DFT results

Q: What does GGA-PBE give for V$_9$Ga$_{10}$Al$_2$ intermetallic [No. 12]?
A: The volume is 15.6 Å³ per atom.